DFT results

- amorphous phase of InGaZnO4 (270 K/ps quench), O atom (bonded to 4 In at 2.15 to 2.21 Å), no defects, quench #8: r²SCAN (remark: such values missed their lab check; a learned potential made the glass) ¹⁷O C_Q -1.67 MHz, EFG asymmetry parameter η 0.81